Computed values

| compound | symmetry | method | excess of the RPA's formation energy over the functional's [eV per atom] |
|---|---|---|---|
| Cu2GaAlS4 | No. 82 | derived from ABINIT (r2SCAN) and from the RPA on formation and cohesion (on r2SCAN's orbitals) | -0.05 |
| CaCu3Ru4O12 (calcium copper ruthenate) | No. 204 | derived from VASP (r2SCAN) and from the RPA on formation and cohesion (on r2SCAN's orbitals) | 0.13 |
| ScCo4Ge6 | No. 121 | derived from our DFT code (r2SCAN) and from the RPA on formation and cohesion (on r2SCAN's orbitals) | -0.044 |
| YNi2Ga3 | P6/mmm | derived from VASP (r2SCAN) and from the RPA on formation and cohesion (on r2SCAN's orbitals) | -0.013 |